First-principles data

crystal & space group & system & method & remark & ΔEf [eV atom⁻¹] \\
\hline
AuPdSn4 & P4/mmm & - & MS-B86bl & - & -0.32 \\
Mn3Ti3V2 & Immm & - & SOGGA & doubtful: it includes the strain energy of another functional's geometry & -0.24 \\
Mn7Ni3 & C2/m & - & HSE & not the ground state; doubtful: it includes the strain energy of another functional's geometry & 0.72 \\
InAlSbAs & Pmm2 & - & GGA-PBEsol & - & -0.17 \\
FO3SeY & P-1 & - & GGA-PBEsol & - & -2.45 \\
Nb3Mo2CrC2N4 & Cm & - & r²SCAN & - & -0.56 \\
Mo2Re2S3Te5 & P3m1 & - & HSE & doubtful: it includes the strain energy of another functional's geometry & -0.20 \\
Al3Rh2Ru & P-3m1 & - & GGA-PBEsol & - & -0.99 \\
ordered Zr0.5Ti0.5MnCo & C2221 & - & MACE-MPA-0 (machine-learned potential) & - & -0.29 \\
AsAu3Ba6Sb2 & C2/m & C2/m order & r²SCAN & - & -1.12 \\
C2O4Pt & P21/c & - & r²SCAN & doubtful: it includes the strain energy of another functional's geometry & -0.87 \\
BaCaP & P4/nmm & - & GGA-PBEsol & - & -0.84 \\
La4Ni2PdPt & Pmm2 & - & HSE & - & -0.71 \\
ordered Sn0.4Ge0.6Se0.6Te0.4 & R-3m & - & GGA-PBEsol & - & -0.26 \\
La3CuZrS7 & P63 & - & GGA-PBEsol & - & -1.82 \\
ordered WMn2Ge0.5Si0.5 & P4/mmm & - & BEEF-vdW & - & -0.12 \\
Co2Ge3Pt5Si5 & R3m & - & r²SCAN & - & -0.07 \\
LaYSbBi & R3m & - & WC & doubtful: it includes the strain energy of another functional's geometry & -1.12 \\
Fe3Ni7PdPt & Pmmm & - & r²SCAN & - & -0.12 \\
vacancy-ordered double perovskite rubidium hexabromopalladate(IV) & - & - & BEEF-vdW & - & -1.18 \\
FeSc6Se2 & P-62m & - & DFT-LDA & doubtful: it includes the strain energy of another functional's geometry & -0.84 \\
Cs2I6Se & Fm-3m & - & r²SCAN & - & -1.00 \\
Au4LuO8Y & I-4 & - & r²SCAN & - & -1.48 \\
Ta5Rh & Cmmm & - & HSE & - & -0.26 \\